{"formula": "Ba4AuMnO6", "sg": "Cmcm", "xc": "r2SCAN meta-GGA", "net magnetic moment [μB per atom]": 0.33}